Relaxed structures from a DFT study of an O vacancy holding one H in amorphous In-W-Zn oxide (In:W:Zn = 3:1:2)

They can include metastable forms and reference structures, such as a clean host or a free molecule. Learned potentials proposed many of the starting structures, and made any amorphous part.

A periodic cell (HIn30O94W10Zn20, charge +1), relaxed in HSE06:
155
Lattice="12.6122 0 0 0 12.6122 0 0 0 12.6122" pbc="T T T"
Zn 8.357 2.101 0.092
Zn 12.204 6.272 0.082
O 9.924 11.837 0.185
O 8.886 8.97 0.257
O 6.175 10.78 0.346
O 0.055 12.548 0.285
O 1.105 7.525 0.422
Zn 4.385 10.03 0.561
O 7.607 3.765 0.732
O 10.33 6.911 0.793
O 2.393 4.318 0.943
Zn 2.704 6.392 0.917
O 1.186 10.341 0.851
In 11.627 10.716 0.965
In 8.196 10.876 1.009
Zn 5.739 0.328 1.118
In 8.862 5.457 1.054
W 2.071 12.279 1.104
In 10.99 0.987 1.21
O 5.062 2.351 1.239
O 2.063 1.385 1.312
O 3.814 11.803 1.374
O 6.872 6.163 1.68
O 3.987 8.682 1.882
O 8.953 1.316 1.991
O 11.919 2.665 2.016
Zn 3.34 2.899 2.145
O 12.303 5.667 2.051
Zn 9.792 8.342 2.072
Zn 0.852 8.634 2.132
In 6.213 3.972 2.323
O 11.58 9.203 2.447
O 9.939 4.424 2.547
O 7.071 12.202 2.517
O 11.277 12.096 2.676
O 2.375 6.732 2.838
O 8.948 10.047 2.767
W 11.842 4.223 2.887
O 1.595 11.902 2.924
O 6.769 8.751 3.138
O 4.389 4.274 3.203
O 8.843 6.966 3.173
O 6.668 2.15 3.407
O 5.128 6.822 3.531
W 3.706 7.964 3.481
W 8.188 1.124 3.616
O 1.024 4.043 3.571
W 7.088 7.05 3.568
O 1.937 9.059 3.74
O 3.186 1.887 3.791
In 6.259 10.701 3.811
O 7.057 5.054 4.084
In 10.453 10.325 4.064
O 4.676 11.985 4.14
Zn 8.937 4.489 4.242
In 0.022 12.53 4.175
In 2.918 11.018 4.329
O 9.144 2.431 4.457
O 4.374 9.334 4.484
O 9.058 12.337 4.534
In 5.001 1.351 4.606
In 1.482 5.832 4.577
O 11.392 4.578 4.674
O 12.335 1.767 4.92
In 1.666 2.504 4.962
O 12.13 10.779 5.122
O 6.972 0.596 5.2
In 4.387 4.668 5.178
O 3.26 6.787 5.242
O 0.119 7.234 5.221
O 9.979 8.573 5.347
O 7.215 7.329 5.41
O 1.95 0.228 5.502
Zn 10.785 2.743 5.549
In 0.778 9.212 5.628
In 10.8 6.69 5.679
O 6.883 10.563 5.756
O 2.253 4.275 5.925
H 2.221 10.416 5.889
O 9.283 5.376 5.955
O 4.739 2.717 6.102
In 8.228 9.029 6.302
W 8.198 12.329 6.432
In 7.392 5.463 6.751
O 9.267 10.928 6.756
O 5.259 5.433 6.884
O 9.151 1.013 7.027
W 2.111 0.095 7.336
In 3.695 7.173 7.277
O 1.925 8.443 7.322
O 3.71 11.876 7.331
O 1.471 1.895 7.382
O 10.746 3.008 7.393
O 5.003 8.731 7.595
In 5.599 10.662 7.62
O 7.461 3.571 7.657
O 11.689 6.418 7.734
O 12.197 8.991 7.659
O 0.767 11.669 7.658
O 6.91 12.326 7.784
O 1.793 6.137 7.942
In 5.512 3.191 7.952
In 1.838 4.073 8.012
Zn 12.162 1.983 8.203
W 0.534 7.514 8.235
O 7.489 9.393 8.208
Zn 11.138 4.694 8.334
Zn 9 2.65 8.438
O 7.727 6.369 8.586
O 3.662 3.671 8.843
Zn 12.17 10.558 8.846
In 6.325 7.78 8.973
O 0.114 3.738 9.064
O 2.424 0.436 9.299
O 4.335 6.843 9.308
Zn 8.927 10.174 9.257
O 10.548 11.106 9.539
O 5.447 1.891 9.698
O 8.573 1.383 9.839
Zn 3.486 1.93 9.84
O 9.925 4.128 9.778
O 5.207 11.174 9.759
O 11.675 1.082 9.862
O 0.779 7.827 9.935
In 6.79 0.328 9.978
Zn 8.674 5.547 10.036
Zn 4.143 5.136 10.195
O 9.255 8.433 10.16
O 1.03 10.757 10.237
In 3.203 11.18 10.237
O 7.955 11.312 10.608
In 9.873 0.04 10.715
O 2.224 5.06 10.791
In 0.694 0.239 10.861
In 11.468 3.126 10.871
Zn 4.038 7.874 10.934
O 11.065 6.676 11.049
O 6.083 8.261 10.997
O 5.823 4.698 11.067
Zn 6.493 10.148 11.127
O 0.905 2.276 11.343
O 3.274 9.509 11.532
O 3.387 2.78 11.569
W 10.035 8.017 11.676
In 1.085 9.145 11.678
O 8.352 6.352 11.76
In 5.561 2.834 11.867
W 1.808 3.791 11.939
O 11.455 9.219 11.95
O 2.523 12.319 11.864
O 6.748 1.084 12.119
O 10.217 1.944 12.123
O 12.608 4.41 12.139
In 6.267 6.451 12.237
O 4.2 6.607 12.384

A periodic cell (HIn30O94W10Zn20, charge +1), relaxed in r2SCAN:
155
Lattice="12.6122 0 0 0 12.6122 0 0 0 12.6122" pbc="T T T"
Zn 12.134 6.277 0.011
Zn 8.397 2.106 0.117
O 9.936 11.812 0.234
O 0.971 7.563 0.317
O 0.052 12.581 0.333
O 8.767 8.901 0.411
Zn 4.21 10.008 0.53
O 6.027 10.925 0.486
O 7.6 3.734 0.747
O 10.312 6.891 0.716
O 2.282 4.547 0.839
Zn 2.611 6.549 0.843
O 1.032 10.266 0.864
In 8.167 10.877 0.935
In 11.579 10.674 1.018
W 1.902 12.351 1
Zn 5.895 0.306 1.138
In 8.796 5.456 1.088
In 10.974 0.974 1.292
O 2.219 1.451 1.301
O 5.12 2.155 1.257
O 3.446 11.448 1.594
O 6.677 6.019 1.709
O 3.954 8.521 1.799
O 12.3 5.638 1.991
O 9.028 1.483 2.059
O 11.966 2.609 2.125
Zn 9.688 8.282 2.136
Zn 0.811 8.595 2.138
In 6.165 3.84 2.305
Zn 3.506 2.41 2.383
O 11.445 9.134 2.49
O 7.298 12.282 2.492
O 9.944 4.413 2.592
O 11.181 12.031 2.734
O 2.155 6.949 2.802
W 11.844 4.227 2.899
O 8.689 10.017 2.886
O 1.379 12.098 2.895
O 8.705 6.832 3.032
O 6.599 8.611 3.021
O 4.277 4.027 3.165
O 6.726 2.133 3.51
W 3.674 8.013 3.52
O 1.067 4.043 3.572
O 4.999 6.668 3.637
W 6.948 6.96 3.561
W 8.214 1.136 3.655
O 1.957 9.314 3.731
In 6.572 10.649 3.728
In 3.083 11.232 3.804
O 4.979 11.98 3.912
O 3.202 1.416 4.092
O 6.935 4.938 4.119
In 10.335 10.293 4.086
Zn 8.856 4.395 4.255
In 12.537 12.474 4.286
O 4.383 9.432 4.352
O 9.238 2.416 4.544
In 1.513 5.869 4.564
O 9.16 12.285 4.605
O 11.48 4.596 4.715
In 1.774 2.574 4.96
In 4.659 4.608 5.08
In 5.017 1.011 5.164
O 12.495 1.682 5.179
O 3.132 7.085 5.221
O 11.985 10.729 5.211
O 0.149 7.295 5.25
O 9.905 8.472 5.292
O 7.121 0.598 5.35
O 7.177 7.304 5.376
Zn 10.88 2.752 5.541
In 0.842 9.332 5.547
In 10.848 6.643 5.677
O 1.991 11.508 5.724
O 2.47 4.372 5.844
O 6.952 10.535 5.754
O 9.277 5.361 5.881
O 5.035 2.804 6.118
In 8.207 8.948 6.343
W 8.418 12.268 6.489
In 7.47 5.493 6.84
O 5.325 5.588 6.79
O 9.324 10.745 6.865
O 2.234 1.742 6.989
O 4.186 12.377 6.966
O 9.485 0.847 7.132
O 1.901 8.61 7.229
H 3.529 9.52 7.213
In 3.835 7.128 7.255
O 4.436 9.183 7.307
W 2.291 12.55 7.268
O 10.812 2.937 7.387
In 5.663 10.825 7.608
O 7.579 3.6 7.723
O 11.811 6.34 7.725
O 12.141 9.053 7.732
O 0.466 12.355 7.721
In 2.037 4.14 7.935
O 1.955 6.251 7.896
O 7.141 12.325 7.86
In 5.641 3.183 8.049
Zn 12.133 1.62 8.057
W 0.553 7.599 8.16
O 7.273 9.344 8.208
Zn 11.434 4.536 8.292
Zn 9.12 2.641 8.461
O 8.068 6.396 8.615
Zn 12.097 10.814 8.672
O 0.369 3.378 8.779
O 3.84 3.84 8.856
O 4.68 7.016 9.245
O 2.428 0.609 9.305
Zn 8.788 10.256 9.259
In 6.802 7.724 9.449
O 10.436 11.117 9.487
O 10.123 4.075 9.723
O 5.274 11.272 9.747
O 5.474 1.919 9.761
Zn 3.498 2.051 9.787
In 3.073 11.073 9.757
O 11.632 1.082 9.911
O 8.604 1.411 9.855
O 0.799 7.839 9.881
In 6.822 0.342 10.017
Zn 9.081 5.607 10.114
O 0.8 10.846 10.231
Zn 4.151 5.311 10.259
O 8.845 8.552 10.3
O 2.191 5.056 10.603
In 0.792 0.32 10.734
In 9.89 0.036 10.756
O 10.769 6.707 10.849
Zn 4.058 8.028 10.819
O 7.941 11.302 10.784
In 11.498 3.023 10.897
O 5.787 4.712 11.13
Zn 6.284 10.327 11.206
O 6.042 8.387 11.257
O 3.197 9.598 11.407
O 0.857 2.28 11.506
O 3.385 2.845 11.57
In 1.015 9.22 11.601
W 9.875 8.05 11.693
O 8.238 6.352 11.774
In 5.564 2.807 11.863
W 1.815 3.874 11.882
O 11.28 9.214 11.901
O 2.535 12.233 11.892
O 12.556 4.511 11.97
O 6.835 1.097 12.121
O 10.23 1.905 12.18
O 4.043 6.617 12.168
In 6.132 6.439 12.332

A periodic cell (HIn30O94W10Zn20, charge +1), relaxed in HSE06:
155
Lattice="12.6122 0 0 0 12.6122 0 0 0 12.6122" pbc="T T T"
Zn 12.144 6.283 0.04
Zn 8.375 2.121 0.137
O 0.987 7.578 0.327
O 9.922 11.807 0.256
O 8.777 8.911 0.41
O 0.045 12.611 0.363
Zn 4.211 10.017 0.515
O 6.047 10.925 0.479
O 10.317 6.901 0.71
O 7.644 3.765 0.784
O 2.286 4.55 0.782
Zn 2.637 6.552 0.825
O 1.008 10.292 0.834
In 11.571 10.693 1.017
In 8.166 10.867 0.966
W 1.89 12.37 0.998
Zn 5.909 0.311 1.126
In 8.8 5.488 1.104
O 5.133 2.17 1.244
In 10.964 0.967 1.332
O 2.235 1.447 1.313
O 3.427 11.446 1.572
O 6.676 6.053 1.715
O 3.985 8.525 1.802
O 12.306 5.62 2.015
O 9.021 1.446 2.071
O 11.939 2.621 2.136
Zn 9.697 8.295 2.133
Zn 0.803 8.614 2.081
In 6.184 3.861 2.28
Zn 3.54 2.407 2.403
O 11.442 9.162 2.48
O 7.283 12.273 2.5
O 9.948 4.438 2.59
O 2.244 6.896 2.798
O 11.202 12.032 2.768
W 11.831 4.222 2.919
O 8.685 10.018 2.895
O 1.391 12.096 2.885
O 8.704 6.852 3.04
O 6.599 8.609 3.075
O 4.318 4.049 3.151
O 6.763 2.16 3.481
W 3.704 7.998 3.505
O 1.042 4.037 3.625
W 6.964 6.96 3.583
O 1.956 9.298 3.632
W 8.198 1.134 3.659
O 5.01 6.68 3.686
In 6.56 10.662 3.742
In 3.082 11.2 3.758
O 4.954 11.97 3.9
O 3.224 1.483 4.121
O 6.953 4.949 4.104
In 10.324 10.316 4.08
Zn 8.878 4.381 4.27
O 4.35 9.432 4.348
In 12.591 12.421 4.319
O 9.233 2.385 4.549
In 1.573 5.856 4.547
O 9.12 12.264 4.618
O 11.429 4.532 4.718
In 1.766 2.572 5.004
In 4.728 4.502 5.077
O 0.101 7.239 5.076
In 4.953 0.93 5.234
O 12.517 1.637 5.18
O 3.075 7.189 5.238
O 11.995 10.666 5.2
O 7.075 0.576 5.309
O 9.918 8.484 5.323
O 7.202 7.302 5.385
In 0.811 9.216 5.362
Zn 10.888 2.683 5.563
O 1.969 11.566 5.65
In 10.847 6.638 5.683
O 2.53 4.375 5.839
O 6.926 10.516 5.76
O 9.275 5.377 5.891
O 5.1 2.744 6.138
In 8.214 8.962 6.343
W 8.352 12.268 6.482
O 5.359 5.572 6.735
In 7.494 5.5 6.873
O 9.276 10.774 6.896
O 4.172 12.297 6.943
O 2.283 1.666 6.973
O 9.371 0.88 7.103
In 3.918 7.085 7.226
O 1.652 8.759 7.199
H 3.423 9.485 7.223
W 2.261 12.493 7.248
O 4.326 9.154 7.347
O 10.833 2.9 7.411
In 5.622 10.775 7.62
O 11.912 6.309 7.678
O 0.467 12.309 7.72
O 7.582 3.629 7.769
O 7.065 12.325 7.832
In 2.086 4.292 7.94
O 2.026 6.364 7.858
O 11.902 8.955 8.024
Zn 12.199 1.644 8.094
In 5.667 3.148 8.06
W 0.516 7.671 8.207
O 7.252 9.323 8.194
Zn 11.484 4.51 8.295
Zn 9.136 2.645 8.474
O 8.089 6.402 8.631
O 0.465 3.393 8.686
Zn 12.073 10.814 8.738
O 3.875 3.857 8.827
O 4.751 6.999 9.228
O 2.4 0.601 9.303
Zn 8.788 10.278 9.255
In 6.842 7.729 9.47
O 10.413 11.176 9.516
O 5.452 1.896 9.747
Zn 3.466 2.063 9.721
O 10.172 4.083 9.738
In 3.057 11.081 9.729
O 5.258 11.251 9.736
O 11.643 1.112 9.935
O 8.591 1.415 9.86
O 0.926 7.851 9.904
In 6.815 0.341 9.997
Zn 9.118 5.619 10.122
Zn 4.192 5.313 10.262
O 8.859 8.575 10.309
O 0.79 10.867 10.264
O 2.202 5.051 10.558
In 0.798 0.337 10.741
In 9.871 0.064 10.778
O 10.772 6.738 10.847
Zn 4.084 8.034 10.788
O 7.923 11.324 10.755
In 11.468 3.015 10.959
O 5.785 4.685 11.188
Zn 6.289 10.333 11.2
O 6.061 8.382 11.257
O 3.208 9.606 11.377
O 0.842 2.302 11.503
O 3.357 2.838 11.525
In 1.038 9.234 11.599
W 9.879 8.064 11.697
In 5.509 2.774 11.845
W 1.81 3.887 11.838
O 8.244 6.362 11.781
O 12.565 4.531 11.938
O 11.275 9.214 11.907
O 2.518 12.253 11.904
O 6.822 1.118 12.103
O 4.062 6.626 12.14
O 10.216 1.885 12.209
In 6.141 6.439 12.337
